[WC] Cu₄Ni₄Rh (space group No. 139): total magnetic moment per atom = 0.11 μ_B/atom
[rVV10] HgCa₂I₄ (space group No. 166), isolated sheet, 2-layer: me* = 0.57 m_0
[r2SCAN+SOC] PtIr (001) (space group No. 141), 3.9 Å thick film: work function φ = 5.76 eV
[DFT (PBEsol)] CaCu2GaGe (space group Imm2): cell volume per atom = 17.0 Å^3/atom
[hybrid DFT (HSE06)] Mg₃HgTe₄ (space group No. 25): cell volume per atom = 34.1 Å^3/atom
[GFN1-xTB (tight binding)] Pt₄Se₃S (space group No. 221): cell volume per atom = 18.3 Å^3/atom
[DFT (PBEsol)] Al₂Ag₅ (space group No. 139): frequency of the lowest Γ-point optical mode (negative values denote imaginary frequencies) = 61.55 cm⁻¹
[DFT (r2SCAN)] NbTa₁₀ (001) (space group No. 12), 7.1 Å thick film: surface energy γ = 2.89 J/m^2
[hybrid DFT (HSE06)] V₂Mg₃O₈ (space group No. 64), Ge dopant on a vanadium site, 1/4 substitution: calculated max. energy gap near EF = 3.600 eV, calculated occupied-unoccupied gap = 0.228 eV, total magnetic moment per cell = 1 Bohr magnetons, maximum local spin moment = 0.359 Bohr magnetons [experiment: undoped V2Mg3O8 (Cmce): optical gap = 3.85 eV (fundamental absorption boundary, optical absorption)]
[EAM (force field)] Co8Al7W (space group Fd-3m), far pair: binding energy Eb of the defect pair (negative for attraction) = 0.034 eV
[HISS] Bi₃SbS₂Te₄ (space group No. 1), neutral missing Te atom (next to 1 Bi and 2 Sb), 30-site supercell: calculated max. energy gap near EF = 0.892 eV, calculated occupied-unoccupied gap = 0.892 eV
[MGGAC] CsNaHgTe2 (space group I-4m2): calculated bandgap energy = 1.44 eV
[MS1] AlGaSb₂ (100) (space group No. 31), 17.3 Å thick film: valence band maximum below the vacuum level = 4.78 eV
[hybrid DFT (HSE06)] Cr₂CaB₆ (space group No. 71), neutral missing B atom (site 1 of 2), 27-atom supercell, elemental reference states (remark: doubtful: it includes the strain energy of another functional's geometry): formation energy = 1.74 eV
[hybrid DFT (HSE06)] Mo₈Ti₂Ge₃Si₃ (space group No. 1), neutral missing Si atom (site 2 of 2), 32-atom supercell, elemental reference states (remark: doubtful: it includes the strain energy of another functional's geometry): formation energy = 3.36 eV
[DFT (r2SCAN)] Fe₃Ta₂La (space group No. 123): cell volume per atom = 16.0 Å^3/atom